Computed values

LDA on r²SCAN+rVV10 geometries run on a free-standing (010) film of 6 cation layers cut from polar orthorhombic (Pca21) ZrO2, polar axis c, with 2 HCl taken up on each face per 27 Å² cell (remark: not checked against measurements; sensitive to the arrangement of H) finished: absolute difference in E_vac between the top and bottom surfaces = 0.00 eV
PBEsol on r²SCAN+rVV10 geometries run on unsupported 5-cation-layer HfO₂ (101) slab cleaved from the tetragonal P42/nmc phase, indexed on a 3.6 × 3.6 × 5.2 Å cell, with 1 H2O taken up on each face per 45 Å² cell (remark: not checked against measurements; sensitive to the arrangement of H) finished: absolute difference in E_vac between the top and bottom surfaces = 0.02 eV